a collision-limit estimate on PBE0-D3(BJ) predicts that the gas-phase reaction BeBr2 → BeBr + Br (remark: not checked against measurements) has an upper-bound log10 k(p→∞) at 200 °C, with k in s⁻¹ of -34.0, an upper-bound log10 k(p→∞) at 300 °C, with k in s⁻¹ of -25.2 and an upper-bound log10 k(p→∞) at 400 °C, with k in s⁻¹ of -19.1.
a collision-limit estimate on ωB97M-V//PBE0-D3(BJ) gives the gas-phase reaction Ir(EtCp)(CO)2 → Ir(CO)2 + EtCp (remark: not checked against measurements; spin-orbit coupling is treated only roughly) an upper-bound log10 k(p→∞) at 200 °C, with k in s⁻¹ of -22.6, an upper-bound log10 k(p→∞) at 300 °C, with k in s⁻¹ of -15.2 and an upper-bound log10 k(p→∞) at 400 °C, with k in s⁻¹ of -10.1.
a collision-limit estimate on r2SCAN-D4//PBE0-D3(BJ) predicts that the gas-phase reaction Zn(allyl)2 → Zn(allyl) + allyl (remark: not checked against measurements) has an upper-bound log10 k(p→∞) at 200 °C, with k in s⁻¹ of -2.9, an upper-bound log10 k(p→∞) at 300 °C, with k in s⁻¹ of 1.0 and an upper-bound log10 k(p→∞) at 400 °C, with k in s⁻¹ of 3.8.
a collision-limit estimate on ωB97M(2)//PBE0-D3(BJ) gives the gas-phase reaction ZrCp(NH2)3 → ZrCp(NH2)2 + NH2 (remark: not checked against measurements) an upper-bound log10 k(p→∞) at 200 °C, with k in s⁻¹ of -25.1, an upper-bound log10 k(p→∞) at 300 °C, with k in s⁻¹ of -17.5 and an upper-bound log10 k(p→∞) at 400 °C, with k in s⁻¹ of -12.2.
a collision-limit estimate on PBE0-D3(BJ) gives the gas-phase reaction TaCl2 → TaCl + Cl (remark: not checked against measurements; a ground state's spin is unsure; spin-orbit coupling is treated only roughly) an upper-bound log10 k(p→∞) at 200 °C, with k in s⁻¹ of -43.2, an upper-bound log10 k(p→∞) at 300 °C, with k in s⁻¹ of -32.8 and an upper-bound log10 k(p→∞) at 400 °C, with k in s⁻¹ of -25.5.
a collision-limit estimate on ωB97M(2)//PBE0-D3(BJ) predicts that the gas-phase reaction AgCl(vtms) → AgCl + SiMe3(vinyl) (vtms: vinyltrimethylsilane) (remark: not checked against measurements) has an upper-bound log10 k(p→∞) at 200 °C, with k in s⁻¹ of 3.3, an upper-bound log10 k(p→∞) at 300 °C, with k in s⁻¹ of 5.8 and an upper-bound log10 k(p→∞) at 400 °C, with k in s⁻¹ of 7.7.
a collision-limit estimate on CCSD(T)//PBE0-D3(BJ) gives the gas-phase reaction In(SiMe3)3 → In(SiMe3)2 + SiMe3 (remark: not checked against measurements) an upper-bound log10 k(p→∞) at 200 °C, with k in s⁻¹ of -8.5, an upper-bound log10 k(p→∞) at 300 °C, with k in s⁻¹ of -3.6 and an upper-bound log10 k(p→∞) at 400 °C, with k in s⁻¹ of -0.2.
a collision-limit estimate on ωB97M(2)//PBE0-D3(BJ) predicts that the gas-phase reaction InMe3(OMe2) → InMe3 + Me2O (remark: not checked against measurements) has an upper-bound log10 k(p→∞) at 200 °C, with k in s⁻¹ of 11.8 and an upper-bound log10 k(p→∞) at 300 °C, with k in s⁻¹ of 12.8.
a collision-limit estimate on r2SCAN-D4//PBE0-D3(BJ) gives the gas-phase reaction SiPh(OMe)3 → SiPh(OMe)2 + OMe (remark: not checked against measurements) an upper-bound log10 k(p→∞) at 200 °C, with k in s⁻¹ of -33.1, an upper-bound log10 k(p→∞) at 300 °C, with k in s⁻¹ of -23.9 and an upper-bound log10 k(p→∞) at 400 °C, with k in s⁻¹ of -17.5.
a collision-limit estimate on PBE0-D3(BJ) predicts that the gas-phase reaction BMe2(NH2) → BMe(NH2) + Me (remark: not checked against measurements) has an upper-bound log10 k(p→∞) at 200 °C, with k in s⁻¹ of -27.8, an upper-bound log10 k(p→∞) at 300 °C, with k in s⁻¹ of -19.6 and an upper-bound log10 k(p→∞) at 400 °C, with k in s⁻¹ of -13.9.
a collision-limit estimate on r2SCAN-D4//PBE0-D3(BJ) predicts that the gas-phase reaction AsF → As + F (remark: not checked against measurements) has an upper-bound log10 k(p→∞) at 200 °C, with k in s⁻¹ of -31.0, an upper-bound log10 k(p→∞) at 300 °C, with k in s⁻¹ of -23.0 and an upper-bound log10 k(p→∞) at 400 °C, with k in s⁻¹ of -17.3.
a collision-limit estimate on r2SCAN-D4//PBE0-D3(BJ) gives the gas-phase reaction BiMe → Bi + Me (remark: not checked against measurements) an upper-bound log10 k(p→∞) at 200 °C, with k in s⁻¹ of -1.4, an upper-bound log10 k(p→∞) at 300 °C, with k in s⁻¹ of 1.6 and an upper-bound log10 k(p→∞) at 400 °C, with k in s⁻¹ of 3.7.
a collision-limit estimate on ωB97M(2)//PBE0-D3(BJ) gives the gas-phase reaction MnCp(CO)2(PMe3) → MnCp(CO)2 + PMe3 (remark: not checked against measurements; far from the other functionals; a ground state's spin is unsure) an upper-bound log10 k(p→∞) at 200 °C, with k in s⁻¹ of -15.4, an upper-bound log10 k(p→∞) at 300 °C, with k in s⁻¹ of -9.1 and an upper-bound log10 k(p→∞) at 400 °C, with k in s⁻¹ of -4.7.
a collision-limit estimate on CCSD(T)//PBE0-D3(BJ) gives the gas-phase reaction HfH(NMe2)3 → Hf(NMe2)3 + H (remark: not checked against measurements) an upper-bound log10 k(p→∞) at 200 °C, with k in s⁻¹ of -21.6, an upper-bound log10 k(p→∞) at 300 °C, with k in s⁻¹ of -14.9 and an upper-bound log10 k(p→∞) at 400 °C, with k in s⁻¹ of -10.2.
a collision-limit estimate on ωB97M-V//PBE0-D3(BJ) predicts that the gas-phase reaction SeCl(SH) → SeCl + SH (remark: not checked against measurements) has an upper-bound log10 k(p→∞) at 200 °C, with k in s⁻¹ of -9.1, an upper-bound log10 k(p→∞) at 300 °C, with k in s⁻¹ of -4.6 and an upper-bound log10 k(p→∞) at 400 °C, with k in s⁻¹ of -1.5.
a collision-limit estimate on ωB97M(2)//PBE0-D3(BJ) predicts that the gas-phase reaction InMe2(OiPr) → InMe(OiPr) + Me (remark: not checked against measurements) has an upper-bound log10 k(p→∞) at 200 °C, with k in s⁻¹ of -11.5, an upper-bound log10 k(p→∞) at 300 °C, with k in s⁻¹ of -6.4 and an upper-bound log10 k(p→∞) at 400 °C, with k in s⁻¹ of -2.8.
a collision-limit estimate on ωB97M-V//PBE0-D3(BJ) gives the gas-phase reaction Pt(iPrCp)2 → Pt(iPrCp) + iPrCp (remark: not checked against measurements) an upper-bound log10 k(p→∞) at 200 °C, with k in s⁻¹ of -15.9, an upper-bound log10 k(p→∞) at 300 °C, with k in s⁻¹ of -9.2 and an upper-bound log10 k(p→∞) at 400 °C, with k in s⁻¹ of -4.6.
a collision-limit estimate on CCSD(T)//PBE0-D3(BJ) predicts that the gas-phase reaction RhI → Rh + I (remark: not checked against measurements; spin-orbit coupling is treated only roughly; a ground state's spin is unsure; the program warned about an electronic state) has an upper-bound log10 k(p→∞) at 200 °C, with k in s⁻¹ of -18.2, an upper-bound log10 k(p→∞) at 300 °C, with k in s⁻¹ of -12.5 and an upper-bound log10 k(p→∞) at 400 °C, with k in s⁻¹ of -8.5.
a collision-limit estimate on r2SCAN-D4//PBE0-D3(BJ) predicts that the gas-phase reaction HfCl3(OMe) → HfCl3 + OMe (remark: not checked against measurements) has an upper-bound log10 k(p→∞) at 200 °C, with k in s⁻¹ of -35.6, an upper-bound log10 k(p→∞) at 300 °C, with k in s⁻¹ of -26.2 and an upper-bound log10 k(p→∞) at 400 °C, with k in s⁻¹ of -19.5.
a collision-limit estimate on PBE0-D3(BJ) gives the gas-phase reaction GeMe3(iPr) → GeMe3 + iPr (remark: not checked against measurements) an upper-bound log10 k(p→∞) at 200 °C, with k in s⁻¹ of -12.4, an upper-bound log10 k(p→∞) at 300 °C, with k in s⁻¹ of -6.8 and an upper-bound log10 k(p→∞) at 400 °C, with k in s⁻¹ of -2.9.
a collision-limit estimate on ωB97M-V//PBE0-D3(BJ) predicts that the gas-phase reaction SeCl(OEt) → SeCl + OEt (remark: not checked against measurements) has an upper-bound log10 k(p→∞) at 200 °C, with k in s⁻¹ of -6.1, an upper-bound log10 k(p→∞) at 300 °C, with k in s⁻¹ of -1.8 and an upper-bound log10 k(p→∞) at 400 °C, with k in s⁻¹ of 1.2.
a collision-limit estimate on CCSD(T)//PBE0-D3(BJ) predicts that the gas-phase reaction Ti(NH2)3(NMe2) → Ti(NH2)3 + NMe2 (remark: not checked against measurements) has an upper-bound log10 k(p→∞) at 200 °C, with k in s⁻¹ of -17.0, an upper-bound log10 k(p→∞) at 300 °C, with k in s⁻¹ of -10.7 and an upper-bound log10 k(p→∞) at 400 °C, with k in s⁻¹ of -6.3.
a collision-limit estimate on CCSD(T)//PBE0-D3(BJ) gives the gas-phase reaction InCl2(OCH2CF3) → InCl2 + OCH2CF3 (remark: not checked against measurements) an upper-bound log10 k(p→∞) at 200 °C, with k in s⁻¹ of -14.8, an upper-bound log10 k(p→∞) at 300 °C, with k in s⁻¹ of -8.7 and an upper-bound log10 k(p→∞) at 400 °C, with k in s⁻¹ of -4.4.
a collision-limit estimate on r2SCAN-D4//PBE0-D3(BJ) predicts that the gas-phase reaction FeCl3 → FeCl2 + Cl (remark: not checked against measurements) has an upper-bound log10 k(p→∞) at 200 °C, with k in s⁻¹ of -15.7, an upper-bound log10 k(p→∞) at 300 °C, with k in s⁻¹ of -10.2 and an upper-bound log10 k(p→∞) at 400 °C, with k in s⁻¹ of -6.3.